First-principles data

formula  system  theory  result
intermediate in the aqueous oxidation of the Si-H bond of SiH(SiH3)2-H (a cluster model of silicon) by H2O2  4 further explicit waters, etchant at 1 mol/L, multistep oxidation; at this point: adduct  ωB97M-V/SMD//B3LYP-D4  Wiberg bond index of the Si–H bond to the leaving group 0.91; IAO-derived charge of the silicon center 0.31 e; IAO charge on the leaving H -0.14 e; Wiberg bond order of the new Si–O bond 0.22
third transition state in the aqueous oxidation of the Si-H bond of Si(SiH3)2(OH)-H (a cluster model of silicon) by peracetic acid with HF  3 further explicit waters, etchant at 1 mol/L, its parts already together, multistep oxidation; at this point: H-O forms, Si-H breaks, O-O breaks and 3 H transfers  ωB97M-V/SMD//B3LYP-D4  Wiberg bond index of the Si–H bond to the leaving group 0.59; IAO-derived charge of the silicon center 0.79 e; IAO charge on the leaving H -0.16 e
second transition state in the aqueous cleavage of the Si-H bond of SiH(OH)2-H by OH⁻  3 further explicit waters, etchant at 1 mol/L, associative path; at this point: Si-H breaks  ωB97M-V/SMD//B3LYP-D4  Wiberg bond index of the Si–H bond to the leaving group 0.27; IAO-derived charge of the silicon center 1.56 e; IAO charge on the leaving H -0.42 e
first transition state in the aqueous oxidation of the Si-H bond of Si(OH)-H on an edge of a ten-atom cage cut from silicon and capped with H, as on a (100) face (a cluster model of silicon) by peracetic acid with HF  3 further explicit waters, etchant at 1 mol/L, its parts already together, multistep oxidation; at this point: Si-O forms and 2 H transfers  ωB97M-V/SMD//B3LYP-D4  Wiberg bond index of the Si–H bond to the leaving group 0.91; IAO-derived charge of the silicon center 0.68 e; IAO charge on the leaving H -0.14 e; Wiberg bond order of the Si–O bond being formed 0.24